DFT results

We ran r²SCAN on Sc2ZrTi2N5 [R3m] (no spin) and found that its formation energy is -2.03 eV/atom.

When Cu5O6 [C2/m, No. 12] is calculated with r2SCAN+U+rVV10, the formation energy is -0.65 eV/atom.

We ran r2SCAN+rVV10 on SrHf(BO3)2 [P-31c, No. 163] and found that its formation energy is -3.24 eV/atom.

We ran r2SCAN+D4 on NbTe2Br2 [C2/m, No. 12] and found that its formation energy is -0.69 eV/atom.

When Co3WN4 [Pmn2_1, No. 31] is calculated with r²SCAN, the formation energy is -0.09 eV/atom.

When TiGaGe [P4/nmm] is calculated with r²SCAN, the formation energy is -0.41 eV/atom.

We ran r²SCAN on MoNF [Pmma, No. 51] and found that its formation energy is -1.33 eV/atom.

When D024 ZrPt3 [P63/mmc] is calculated with r²SCAN, the formation energy is -1.12 eV/atom. In the lab, it shows a formation enthalpy of -552 kJ/mol (298 K).

When NaMo2O5 [C2/m] is calculated with r2SCANh, the formation energy is -1.97 eV/atom.

We ran r²SCAN on Ta4Ru5Rh [C2/m] and found that its formation energy is -0.44 eV/atom.

When Pt4Zn11Al [P-42m, No. 111] is calculated with r²SCAN, the formation energy is -0.47 eV/atom.

When GaSiCN [P3m1, No. 156] is calculated with r²SCAN, the formation energy is -0.50 eV/atom.

When TiPt2Zn [Pmmn] is calculated with r²SCAN, the formation energy is -0.90 eV/atom.

When Sc4Ir3Hg2 [Cmmm, No. 65] is calculated with r²SCAN, the formation energy is -0.85 eV/atom.

We ran r²SCAN on Ga5As3Te3 [P31m, No. 157] and found that its formation energy is -0.38 eV/atom.

We ran r²SCAN on Na4RuIr3Ge4 [P-42m, No. 111] and found that its formation energy is -0.36 eV/atom.

We ran r2SCAN+rVV10 on Cd7S6Cl2 [P-4m2, No. 115] and found that its formation energy is -0.89 eV/atom.

We ran r2SCAN+rVV10 on CsSbS6 [Pmn2_1, No. 31] and found that its formation energy is -0.39 eV/atom.

When ThMgAl44Si14 [P4, No. 75] is calculated with r²SCAN, the formation energy is 0.14 eV/atom.

When PdO2 [Pnma] is calculated with r2SCAN+rVV10, the formation energy is -0.48 eV/atom.

We ran r2SCAN+D4 on bismuthinite (bismuth sulfide) [Pnma, No. 62] and found that its formation energy is -0.45 eV/atom. As measured, it has a formation enthalpy of -143 kJ/mol (298 K).

When Hf12CdPbGe4C6 [P-6, No. 174] is calculated with r²SCAN, the formation energy is -0.82 eV/atom.

When Sr9Sb2Te6 [P-4m2, No. 115] is calculated with r2SCAN+rVV10, the formation energy is -1.77 eV/atom.

We ran r2SCAN+rVV10 on HgCdBe3Se5 [C222_1, No. 20] and found that its formation energy is -0.71 eV/atom.